compound  space group  case  method  remark  result
WZrGe2Si2  Amm2  -  r²SCAN+D3(BJ)  -  density of states within about 0.2 eV of the Fermi level 0.335 states/eV per atom
FeAlO2Cl2  Pmm2  sheet, 1 layer  rev-vdW-DF2  not the ground state; doubtful  density of states within about 0.2 eV of the Fermi level 0.514 states/eV per atom
ZnCuAgPt  Pmm2  (110)-oriented surface, 6.7-Å-thick slab  r²SCAN+D3(BJ)-ATM+SOC  -  density of states within about 0.2 eV of the Fermi level 0.393 states/eV per atom
TiMoC2  P-6m2  (11-20)-oriented surface, 7.1-Å-thick slab  r2SCAN  -  density of states within about 0.2 eV of the Fermi level 0.513 states/eV per atom
CoMn  P-6m2  (11-20)-oriented surface, 7.3-Å-thick slab  PBEsol  doubtful  density of states within about 0.2 eV of the Fermi level 2.023 states/eV per atom
CoSc3C4  Immm  (100)-oriented surface, 3.4-Å-thick slab  PW91  -  density of states within about 0.2 eV of the Fermi level 0.842 states/eV per atom
AlCoFeV  F-43m  -  PBE+rVV10L  -  density of states within about 0.2 eV of the Fermi level 0.758 states/eV per atom; mean Fermi velocity 1.756 10⁵ m/s; spin polarisation near the Fermi level 82.91 %; largest spin moment on one atom 0.573 μB
Hf3Ge2  P4/mbm  (100)-oriented surface, 14.2-Å-thick slab  r2SCAN  -  density of states within about 0.2 eV of the Fermi level 0.672 states/eV per atom
In  Fm-3m  (001) surface, 14.4 Å film  PBE+rVV10L  -  density of states within about 0.2 eV of the Fermi level 0.427 states/eV per atom
GeSiCSn  R3m  (11-20)-oriented surface, 9.4-Å-thick slab  PBE  -  density of states within about 0.2 eV of the Fermi level 0.329 states/eV per atom
Co6Ir  C2/m  (100)-oriented surface, 4.1-Å-thick slab  PBE  -  density of states within about 0.2 eV of the Fermi level 1.004 states/eV per atom; spin polarisation near the Fermi level -58.02 %; largest spin moment on one atom 1.810 μB
NbTiO4  Cmmm  (100)-oriented surface, 9.9-Å-thick slab  r2SCAN  -  density of states within about 0.2 eV of the Fermi level 0.374 states/eV per atom
PdNi  R-3m  (11-20) surface, 6.6 Å film  LDA  -  density of states within about 0.2 eV of the Fermi level 1.609 states/eV per atom; spin polarisation near the Fermi level -72.91 %; largest spin moment on one atom 0.872 μB
NiTaSi2  Pmn2_1  (100)-oriented surface, 4.1-Å-thick slab  r2SCAN  -  density of states within about 0.2 eV of the Fermi level 0.528 states/eV per atom
NbCrC2  P-6m2  (11-20)-oriented surface, 8.7-Å-thick slab  PBE  doubtful  density of states within about 0.2 eV of the Fermi level 0.754 states/eV per atom
Al2InP3  P3m1  two-dimensional (2D) nanosheet, 2 layers thick  PBEsol  -  density of states within about 0.2 eV of the Fermi level 0.473 states/eV per atom
zirconium(IV) carbide (ZrC)  -  (110) surface slab, approx. thickness 8 Å, Ti instead of the outermost Zr  PBE  -  density of states within about 0.2 eV of the Fermi level 0.577 states/eV per atom
BiAlW  I4mm  -  PBE  -  density of states within about 0.2 eV of the Fermi level 0.319 states/eV per atom; mean Fermi velocity 4.047 10⁵ m/s; shear modulus (Hill average) 83.81 GPa; Young's modulus (Hill average) 204.3 GPa; elastic constant C11 227.1 GPa; elastic constant C12 95.35 GPa
InPN2  P3m1  two-dimensional (2D) nanosheet, 1 layer thick  PBE+D3(BJ)  -  density of states within about 0.2 eV of the Fermi level 0.211 states/eV per atom
IrTiO4  P2_1/c  (010)-oriented surface, 6.9-Å-thick slab  PBEsol  -  density of states within about 0.2 eV of the Fermi level 0.570 states/eV per atom
IrMo  R-3m  -  revPBE  -  density of states within about 0.2 eV of the Fermi level 0.795 states/eV per atom; mean Fermi velocity 6.372 10⁵ m/s
TiZrPTe2  C2/m  sheet, 2 layers  PBE+D3(BJ)  -  density of states within about 0.2 eV of the Fermi level 0.466 states/eV per atom
AlCuCo  F-43m  (110)-oriented surface, 5.8-Å-thick slab  PBEsol  -  density of states within about 0.2 eV of the Fermi level 1.258 states/eV per atom
SnInAu  C2/m  (001)-oriented surface, 17.4-Å-thick slab  PBE  -  density of states within about 0.2 eV of the Fermi level 0.432 states/eV per atom